{"formula": "NaCrF6", "sg": "No. 2", "xc": "r2SCAN+U", "net magnetic moment μ [μB per atom]": 0.12}
{"formula": "TlFeVSe3", "sg": "P21/m", "xc": "r2SCAN shifted to the HSE06 gap", "RI at 589 nm (6° from the c axis)": 3.50, "refractive index for 589 nm light polarised parallel to the b-axis": 3.39, "refractive index (589 nm, nearly ⊥ bc plane)": 3.63}
{"formula": "NiRuPt6", "sg": "No. 12", "xc": "DFT-r2SCAN", "average volume per atom [Å³ per atom]": 14.7}
{"formula": "TiSbPoO6", "sg": "No. 149", "xc": "DFT-r2SCAN", "total DOS at the Fermi energy calculated with SOC [per eV per atom]": 0.44}
{"formula": "Pd3AuO6", "sg": "No. 65", "xc": "DFT-r2SCAN", "shortest Pd–O bond length [Å]": 1.96, "shortest Au–O bond length [Å]": 2.15}
{"formula": "HfZrCu4Al2", "sg": "P-6m2", "xc": "DFT-r2SCAN", "5d orbital population per Hf atom (occupied states)": 3.3, "centroid of the occupied Hf 5d PDOS (EF = 0) [eV]": -2.61, "4d orbital population per Zr atom (occupied states)": 3.3, "centroid of the occupied Zr 4d PDOS (EF = 0) [eV]": -2.38, "3d orbital population per Cu atom (occupied states)": 9.6, "centroid of the occupied Cu 3d PDOS (EF = 0) [eV]": -3.80}
{"formula": "Sc8As3SeS4", "sg": "R-3m", "xc": "DFT-r2SCAN", "lightness in the CIE L*a*b* color space": 56, "redness (a*)": -4, "CIE b*": -3, "CIELAB chroma C*": 5}
{"formula": "KAg2PSe3S", "sg": "No. 8", "xc": "r2SCAN+rVV10", "E(VB) − E(VB−1) [eV]": 0.96}